Al3Zr in I4/mmm, D023 structure
functional: RPBE + defect scattering theory
remark: not checked against measurements
ρ0 per at.% excess Al (dilute limit, Zr vacancies): 59.3 μΩ·cm
residual resistivity per atomic per cent of excess Zr, compensated by Zr on 4e Al sites, infinite-dilution limit: 28.3 μΩ·cm

Al₃V (vanadium trialuminide) in I4/mmm, no. 139, D0_22 structure
functional: r2SCAN + defect scattering theory
remark: not checked against measurements; only the initial slope, as a whole at.% may add far less
ρ0 per at.% excess Al (dilute limit, V vacancies): 175 μΩ·cm